Simulation summary

crystal & space group & system & experiment & method & remark & result \\
\hline
AlInK₂Se₄ & I-42m & - & - & r2SCAN+rVV10 & - & magnetization M 0.00 μ_B/atom \\
ZnSiTeO₆ & P4₂nm & (211) surface & - & r2SCAN & may be polar & specific surface energy 1.26 J/m2 \\
tetragonal germania & - & - & formation enthalpy -580.2 kJ/mol, or -2.0045 eV/atom (crII, 298.15 K) & r2SCAN & - & E_f -1.82 eV per atom \\
Cd₂SiS₄ & Fddd & - & - & r2SCAN & - & magnetization M 0.00 μ_B/atom \\
CaSrBN₂H & Pnma & - & - & r2SCAN & - & magnetization M 0.00 μ_B/atom \\
W₂TaKTe₃ & P2₁/m & - & - & r2SCAN+rVV10 & - & E_f -0.42 eV per atom \\
CaBaH₄ & P4/nmm & - & - & HSEsol & - & atomic volume 15.3 Å³/atom \\
Al₃Fe₃Si₂ & P-1 & (10-1) surface & - & r2SCAN & on (10−1), N next to Al, H to Fe & dissociative chemisorption energy of NH₃ with fragments on neighbouring sites at the r²SCAN level -1.39 eV \\
ZrCd₂SiN₄ & Pc & - & - & r2SCAN & - & density ρ 6.02 g cm⁻³; E_hull (compound itself excluded from the hull) 110 meV/atom; cohesive energy E_c 4.74 eV per atom \\
Co2Ge3 & C2/c & - & - & r2SCAN & the magnetic order is undecided & magnetization M 0.03 μ_B/atom \\
TaAlPd₃Se₄ & P-43m & - & - & r2SCAN & - & magnetization M 0.00 μ_B/atom \\
In₄Zr₅C₄ & P-3m1 & - & - & r2SCAN & - & E_f -0.71 eV per atom \\
Nd₅NSe₄ & C2/m & (151) surface & - & PBEsol & - & specific surface energy 0.61 J/m2 \\
HfMgCu₂Te₄ & P-42m & - & - & HSE06 with spin-orbit coupling & - & minimum direct gap minus fundamental gap from HSE06 with spin-orbit coupling 0.23 eV; E_g(HSE06) − E_g(HSE06+SOC) 0.06 eV \\
AlMgAsTe & Pca2₁ & silicon incorporated on the arsenic sublattice (SiAs) & - & r2SCAN+rVV10, against HSE06's band edges & - & donor CTL below the CB minimum 2.41 eV; silicon acceptor ionization energy 0.96 eV; min(E_T − E_V, E_C − E_T) for the deepest defect level 0.96 eV \\
Ta₂HfBi₂Sr₂O₁₂ & Pc & - & - & r2SCAN+rVV10 & - & magnetization M 0.00 μ_B/atom \\